ωB97M-V/SMD//B3LYP-D4 with no outer waters predicts that the aqueous equilibrium [WO(C6H4O2)(OH)2(H2O)] + C6H6O2 ⇌ [WO(C6H4O2)(C6H5O2)(OH)] + 2 H2O (ligand, in any protonation state: catecholate) (remark: not checked against measurements, and ωB97M-V/SMD's mean absolute error on binding constants is 8.1 log units) has a decadic logarithm of Keq at 25 °C of 0.3 and a standard Gibbs free energy of reaction at 25 °C of -1.5 kJ/mol.
HSE06-D3(BJ)//r2SCAN+rVV10 gives the reaction Cl* + H* → HCl(g) (recombinative desorption) at two neighbouring rebonded atoms at a step's foot (Si-Cl and Ge-H) on otherwise clean, 2×1-reconstructed (001) face of silicon with rebonded steps of type SB (surface cell area 4.73 nm²) (remark: not checked against measurements; a structure isn't fully relaxed; the steps were kept buckled, though a level form with spins is lower in some methods) an overall reaction energy, products separated of 2.57 eV.